compound & symmetry & case & method & remark & result \\
\hline
CoPdNi2 (110) surface & P4/mmm, no. 123 & 7.3-Å-thick slab & HSE12s & doubtful: it includes the strain energy of another functional's geometry & surface energy σ 0.91 J/m2 \\
hexagonal InGaO3 & - & In-site Ni (Ni_In), 1/6 substitution & HSE & - & total spin moment ms of the cell 1 μB; maximum local spin moment 1.006 μB \\
Sc2Rh5B2Si & P4/mbm, no. 127 & Si-site Sb (Sb_Si), 1/4 substitution & r²SCAN & - & density of states N(E) averaged over approximately EF ± 0.4 eV 0.248 states/eV per atom \\
BaIrNiAs2 & I-4m2 & (100) surface, 10.0 Å film & r²SCAN & - & WF 3.50 eV \\
VZn3Ga3 & R-3m, no. 166 & neutral Zn-on-vanadium antisite (Zn_V), 28-atom host supercell & r²SCAN & - & average outward movement of the atoms coordinating the defect site 0.007 Å; largest host-atom relaxation distance 0.050 Å \\
HfIrCoAl & I-4m2, no. 119 & - & SevenNet-0 (machine-learned potential) & - & bulk modulus B 189 GPa \\
Hf2ZrS4Te2 & P3m1, no. 156 & neutral Hf-on-Zr antisite (Hf_Zr), 36-atom host supercell & HSE06+D3(BJ) & - & density of states N(E) averaged over approximately EF ± 0.4 eV 0.148 states/eV per atom \\
LaBi2AlO6 & R3, no. 146 & neutral missing O atom (v_O) (3-fold site), 30-atom host supercell & r²SCAN & - & largest host-atom relaxation distance 0.874 Å \\
Ba2AgAuAs2 (11-20) surface & P-6m2, no. 187 & 9.1-Å-thick slab & v2-sregTM & - & CBM depth below vacuum 2.91 eV \\
LiF2H & P63/mmc & neutral Li vacancy, 32-atom cell, from the pure elements & mBEEF & - & formation energy E_f 7.62 eV \\
La2CoIn & Cmcm, no. 63 & - & PET-OMat-S (machine-learned potential) & - & Voigt–Reuss–Hill shear modulus 15.90 GPa; Young's modulus E in the Hill approximation 42.26 GPa; Poisson's ratio (Voigt–Reuss–Hill average) 0.329; longitudinal sound velocity vl (polycrystalline) 3.026 km s⁻¹; transverse elastic wave velocity in the polycrystal 1.528 km s⁻¹; θD from elastic constants 168.9 K \\
Hf3Co2Au3 & P-62m, no. 189 & Au-site Li (Li_Au), 1/9 substitution & HSE & doubtful: it includes the strain energy of another functional's geometry & substitution energy E_sub 0.78 eV \\